YZn [Pm-3m], same cell size and shape as LaZn | LDA (remark: doubtful) | average Fermi velocity: 2.995 10⁵ m/s
ordered SrSnSe1.5Te1.5 [Cm] | PBEsol | D_calc: 5.472 g/cm³ | ⟨d_NN⟩: 2.844 Å | unit cell dimension a: 16.24 Å | lattice parameter b: 5.236 Å | c lattice constant: 7.493 Å | conventional unit cell angle β: 100.5 deg